DFT results

H2Ta3 in #66; r2SCAN+rVV10; energy width of the hyperbolic regime 0.00 eV; chroma √(a*² + b*²) 3; L* 77; red–green coordinate a* 0.00; b* 3; lowest plasma energy E_p over electric-field directions 4.63 eV
Al3Cu9Sn in #215; r2SCAN; energy width of the hyperbolic regime 0.00 eV; chroma √(a*² + b*²) 3; L* 82; red–green coordinate a* 1; b* -3; lowest plasma energy E_p over electric-field directions 3.97 eV
Al12N13W5 in #119; r2SCAN; energy width of the hyperbolic regime 0.00 eV; chroma √(a*² + b*²) 9; L* 64; red–green coordinate a* -3; b* 9; lowest plasma energy E_p over electric-field directions 0.00 eV
In3SbTe2 in Immm; r2SCAN+rVV10; energy width of the hyperbolic regime 0.00 eV; chroma √(a*² + b*²) 6; L* 80; red–green coordinate a* -4; b* -5; lowest plasma energy E_p over electric-field directions 5.50 eV
N3O13Ti10 in #63; r2SCAN; energy width of the hyperbolic regime 0.36 eV; chroma √(a*² + b*²) 18; L* 46; red–green coordinate a* 16; b* 9; lowest plasma energy E_p over electric-field directions 0.42 eV
GaSeSn in #164; r2SCAN; energy width of the hyperbolic regime 0.19 eV; chroma √(a*² + b*²) 9; L* 77; red–green coordinate a* -3; b* 8; lowest plasma energy E_p over electric-field directions 2.86 eV
CaPt4Sn12 in #204; r2SCAN; energy width of the hyperbolic regime 0.00 eV; chroma √(a*² + b*²) 5; L* 80; red–green coordinate a* -4; b* -2; lowest plasma energy E_p over electric-field directions 3.19 eV
AlMn2 in #139; r2SCAN; energy width of the hyperbolic regime 0.00 eV; chroma √(a*² + b*²) 4; L* 76; red–green coordinate a* -1; b* 4; lowest plasma energy E_p over electric-field directions 2.81 eV